Simulation summary

Within PBEsol, SrPdIn (Pnma) (r2SCAN structure, axes b < a < c) is found to have a ballistic conductance per area (across the (001) plane) of 0.290 ×10¹⁵ S/m², a ballistic conductance per area (across the (100) plane) of 0.325 ×10¹⁵ S/m², a ballistic conductance per area (across the (010) plane) of 0.505 ×10¹⁵ S/m², a ballistic conductance per area (across the (110) plane) of 0.497 ×10¹⁵ S/m², a ballistic conductance per area (across the (101) plane) of 0.316 ×10¹⁵ S/m² and a ballistic conductance per area (across the (011) plane) of 0.474 ×10¹⁵ S/m².